Simulation summary

- ordered AlAs₀.₂₅Sb₀.₇₅ (I4̄2m): DFT (PBEsol) formation energy per atom -0.2 eV per atom